a CuInP2S6-type monolayer of CuGaP2Se6 at the transition state of uniform reversal with its dipole like the polar form's, the polar form is taken with its dipole pointing up, in an applied vertical field D/ε0, positive upward, atoms held fixed; r2SCAN+rVV10 (remark: not checked against measurements); energy relative to its polar form at 2 V/nm: 103.56 meV per 10-atom cell